Computed values

According to r2SCANh, K2CdSnTeSeS2 (Cm) (remark: without LO-TO splitting) has a highest phonon wavenumber at q = 0 (without LO–TO splitting) of 340 cm-1.

According to DFT (r2SCAN), the manganese gallium oxide Mn3GaO6 (Ia-3) has a formation energy of -2.1 eV atom⁻¹.

At the DFT (r2SCAN) level, Cu2MgGeTe4 (I-42m) shows a volume per atom of 28 A^3/atom.

According to DFT (r2SCAN), the (10-11) surface plane of zinc molybdenum oxide ZnMo3O7 (R3) has a surface energy per unit area of 1.2 J m⁻².